Simulation summary

aqueous conversion of [Hf(C6H5O)(OH)(H2O)6]²⁺ (dodecahedral, singlet, ligand bound by 1 phenolic O) to [Hf(C6H5O)(OH)(H2O)5]²⁺ (pentagonal bipyramidal, singlet, ligand bound by 1 phenolic O), balanced by liquid water; ligand, in any protonation state: phenolate by r²SCAN-D4/SMD//B3LYP-D4 with no outer waters (remark: not checked against measurements) -> standard-state Gibbs free energy change (25 °C) 10.2 kJ/mol
aqueous conversion of [Ru(H2PO4)2(OH)(H2O)3] (octahedral, doublet, ligand bound by 2 phosphoryl O, protonated at phosphoryl O ×4) to [Ru(HPO4)(H2PO4)(H2O)3] (octahedral, doublet, ligand bound by 3 phosphoryl O, protonated at phosphoryl O ×3), balanced by liquid water; ligand, in any protonation state: phosphate by LC-ωPBE-D3(BJ)/SMD//B3LYP-D4 with no outer waters (remark: not checked against measurements) -> standard-state Gibbs free energy change (25 °C) 13.7 kJ/mol
aqueous conversion of [Bi(SO4)(OH)(H2O)5] (distorted pentagonal bipyramidal, singlet, ligand bound by 1 sulfuryl O) to [Bi(SO4)(OH)(H2O)3] (octahedral, singlet, ligand bound by 2 sulfuryl O), balanced by liquid water; ligand, in any protonation state: sulfate by r²SCAN-D4/SMD//B3LYP-D4 with no outer waters (remark: not checked against measurements) -> standard-state Gibbs free energy change (25 °C) -1.4 kJ/mol
the aqueous conversion of [Mg(C6H5O2)(H2O)4]⁺ (octahedral, singlet, ligand bound by 1 phenolic O and 1 phenolic OH, protonated at coordinated phenolic O) to [Mg(C6H5O2)(H2O)5]⁺ (octahedral, singlet, ligand bound by 1 phenolic O, protonated at phenolic O), balanced by liquid water; ligand, in any protonation state: catecholate by LC-ωPBE-D3(BJ)/SMD//B3LYP-D4 with no outer waters (remark: not checked against measurements) -> standard-state Gibbs free energy change (25 °C) 12.1 kJ/mol
aqueous conversion of [Co(C5H7NO4)(H2O)3] (octahedral, quartet, ligand bound by 1 amine N and 2 carboxyl O) to [Co(C5H7NO4)(H2O)5] (octahedral, quartet, ligand bound by 1 carboxyl O), balanced by liquid water; ligand, in any protonation state: L-glutamate by r²SCAN-D4/SMD//B3LYP-D4 with no outer waters (remark: not checked against measurements) -> standard-state Gibbs free energy change (25 °C) 27.8 kJ/mol
the aqueous conversion of [Au(C2H7NO)2(H2O)]³⁺ (square planar, singlet, ligand bound by 1 alcohol OH and 2 amine N, protonated at alcohol O and coordinated alcohol O) to [Au(C2H7NO)2(H2O)2]³⁺ (square planar, singlet, ligand bound by 2 amine N, protonated at alcohol O ×2), balanced by liquid water; ligand, in any protonation state: ethanolamine by PBE0-D3(BJ)/SMD//B3LYP-D4 with no outer waters (remark: not checked against measurements) -> standard-state Gibbs free energy change (25 °C) 0.1 kJ/mol
aqueous conversion of [Cr(CH3N5)(OH)2(H2O)3]⁺ (octahedral, quartet, ligand bound by 1 ring N, protonated at ring N) to [Cr(CH2N5)(OH)(H2O)4]⁺ (octahedral, quartet, ligand bound by 1 ring N), balanced by liquid water; ligand, in any protonation state: 5-aminotetrazolate by LC-ωPBE-D3(BJ)/SMD//B3LYP-D4 with no outer waters (remark: not checked against measurements) -> standard-state Gibbs free energy change (25 °C) 14.6 kJ/mol
the aqueous conversion of [Ba(C2H6O7P2)(H2O)7] (capped square antiprismatic, singlet, ligand bound by 2 phosphoryl O, protonated at alcohol O and phosphoryl O ×2) to [Ba(C2H6O7P2)(H2O)5] (dodecahedral, singlet, ligand bound by 1 alcohol OH and 2 phosphoryl O, protonated at coordinated alcohol O and phosphoryl O ×2), balanced by liquid water; ligand, in any protonation state: 1-hydroxyethane-1,1-diphosphonate by ωB97M-V/SMD//B3LYP-D4 with 12 explicit outer waters and a learned potential's vibrations (remark: not checked against measurements; unsure by about 10 kJ/mol) -> standard-state Gibbs free energy change (25 °C) 32.0 kJ/mol